We ran r²SCAN+rVV10 with HSE06 band edges on the RbHoS2 (0001) [R-3m]/SrMg2Bi2 (0001) [P-3m1] interface (remark: 4f levels left out; this method missed its lab check) and found that its E_v(RbHoS2) - E_v(SrMg2Bi2) is 0.18 eV. We ran r²SCAN+rVV10 with HSE06 band edges on the BP (111)B [F-43m]/V2O5 (001) [P21/m] interface and found that its E_v(BP) - E_v(V2O5) is 2.08 eV and its E_c(BP) - E_c(V2O5) is 1.20 eV. We ran r²SCAN+rVV10 with HSE06 band edges on the Bi2OS2 (001) [P4/nmm]/CuScO2 (11-20) [P63/mmc] interface and found that its E_v(Bi2OS2) - E_v(CuScO2) is 0.00 eV and its E_c(Bi2OS2) - E_c(CuScO2) is -2.99 eV. When the ZnSnAs2 (101) [I-42d]/AgInSe2 (101) [I-42d] interface, lattice match 2 is calculated with r²SCAN+rVV10 (remark: this method missed its lab check), the E_v(ZnSnAs2) - E_v(AgInSe2) is 0.28 eV and the E_c(ZnSnAs2) - E_c(AgInSe2) is 0.21 eV. We ran r²SCAN+rVV10 with HSE06 band edges on the BaZnF4 (110) [Cmc21]/ZnAs (010) [Pbca] interface and found that its E_v(BaZnF4) - E_v(ZnAs) is -4.08 eV and its E_c(BaZnF4) - E_c(ZnAs) is 2.17 eV. When Pnma Cd2GeAs4(100) on P63mc ZnS(10-10) [4H polytype] is calculated with r²SCAN+rVV10 with HSE06 band edges, the E_v(Cd2GeAs4) - E_v(ZnS) is 1.39 eV and the E_c(Cd2GeAs4) - E_c(ZnS) is -1.32 eV. When the Si3Ge (210) [P-4m2] [diamond structure (310)]/MgMoO4 (110) [C2/m] interface is calculated with r²SCAN+rVV10 with HSE06 band edges (remark: this method missed its lab check), the E_v(Si3Ge) - E_v(MgMoO4) is 4.38 eV and the E_c(Si3Ge) - E_c(MgMoO4) is 0.09 eV. When P-3m1 CaCd2As2(0001) on Pnma MgB4(100) is calculated with r²SCAN+rVV10 with HSE06 band edges, the E_v(CaCd2As2) - E_v(MgB4) is -0.86 eV and the E_c(CaCd2As2) - E_c(MgB4) is -0.62 eV. When the ZnGeP2 (101) [I-42d]/CuAlS2 (101) [I-42d] interface, lattice match 2 is calculated with r²SCAN+rVV10 with dielectric-dependent hybrid r²SCAN band edges (remark: this method missed its lab check), the E_v(ZnGeP2) - E_v(CuAlS2) is 0.87 eV and the E_c(ZnGeP2) - E_c(CuAlS2) is -0.68 eV. We ran r²SCAN+rVV10 with HSE06 band edges on the ZnAs (010) [Pbca]/NiF2 (100) [P42/mnm] interface and found that its E_v(ZnAs) - E_v(NiF2) is 3.31 eV and its E_c(ZnAs) - E_c(NiF2) is -1.77 eV. We ran r²SCAN+rVV10 on I-42d ZnGeP2(101) on I-42d CuAlSe2(101), fit 2 (remark: this method missed its lab check) and found that its E_v(ZnGeP2) - E_v(CuAlSe2) is 0.01 eV and its E_c(ZnGeP2) - E_c(CuAlSe2) is -0.11 eV. We ran r²SCAN+rVV10 with HSE06 band edges on P-4m2 InGaAs2(001) [zincblende (100)] on I-42d ZnSnP2(100), fit 2 (remark: not checked against measurements) and found that its E_v(InGaAs2) - E_v(ZnSnP2) is 0.40 eV and its E_c(InGaAs2) - E_c(ZnSnP2) is -0.76 eV. When the GaN (111)A [F-43m]/SiC (111)B [F-43m] interface, lattice match 3 is calculated with HSE06 (remark: not checked against measurements), the E_v(GaN) - E_v(SiC) is -0.18 eV. As measured, the interface of GaN with SiC has a valence band offset of 0.48 eV (in size, (0001) face, type II, capacitance-voltage). When I-42d AgGaSe2(101) on I-42d MgGeP2(101), fit 2 is calculated with r²SCAN+rVV10 with dielectric-dependent hybrid r²SCAN band edges (remark: this method missed its lab check), the E_v(AgGaSe2) - E_v(MgGeP2) is 0.14 eV. When the La2O3 (0001) [P-3m1]/Bi2Te3 (0001) [R-3m] interface is calculated with r²SCAN+rVV10 with HSE06 band edges, the E_v(La2O3) - E_v(Bi2Te3) is -1.44 eV and the E_c(La2O3) - E_c(Bi2Te3) is 3.75 eV. We ran r²SCAN+rVV10 with HSE06 band edges on the Ba2ZnN2 (110) [I4/mmm]/Zn2SnO4 (001) [Imma] [spinel (100)] interface and found that its E_v(Ba2ZnN2) - E_v(Zn2SnO4) is 2.62 eV and its E_c(Ba2ZnN2) - E_c(Zn2SnO4) is 0.99 eV. When the Bi12GeO20 (100) [I23]/BeO (11-20) [P63mc] interface is calculated with r²SCAN+rVV10 with HSE06 band edges, the E_v(Bi12GeO20) - E_v(BeO) is 1.04 eV and the E_c(Bi12GeO20) - E_c(BeO) is -5.33 eV. When the PbS (110) [Fm-3m]/Th2N2Te (103) [I4/mmm] interface is calculated with r²SCAN+rVV10 with HSE06 band edges (remark: this method missed its lab check), the E_v(PbS) - E_v(Th2N2Te) is -0.08 eV and the E_c(PbS) - E_c(Th2N2Te) is -1.83 eV. When the BaSrTi2O6 (100) [I4mm] [perovskite (110)]/PtO2 (100) [Pnnm] interface is calculated with r²SCAN+rVV10 with HSE06 band edges, the E_v(BaSrTi2O6) - E_v(PtO2) is -1.19 eV and the E_c(BaSrTi2O6) - E_c(PtO2) is 0.05 eV. We ran r²SCAN+rVV10 with HSE06 band edges on the InGaSb2 (100) [P-4m2] [zincblende (110)]/LiC (112) [Immm] interface and found that its E_v(InGaSb2) - E_v(LiC) is 3.73 eV and its E_c(InGaSb2) - E_c(LiC) is -0.83 eV. When the CuInTe2 (110) [I-42d]/PbTe (110) [Fm-3m] interface is calculated with r²SCAN+rVV10 with HSE06 band edges (remark: this method missed its lab check), the E_v(CuInTe2) - E_v(PbTe) is 0.14 eV and the E_c(CuInTe2) - E_c(PbTe) is 0.77 eV. When the Si (100) [Fd-3m]/BiCuS2 (001) [Pnma] interface is calculated with r²SCAN+rVV10 with HSE06 band edges (remark: this method missed its lab check), the E_v(Si) - E_v(BiCuS2) is 0.19 eV and the E_c(Si) - E_c(BiCuS2) is 0.22 eV. When the SiGe (110) [F-43m]/ZnSiAs2 (110) [I-42d] interface is calculated with r²SCAN+rVV10 (remark: not checked against measurements), the E_v(SiGe) - E_v(ZnSiAs2) is 0.47 eV and the E_c(SiGe) - E_c(ZnSiAs2) is -0.18 eV.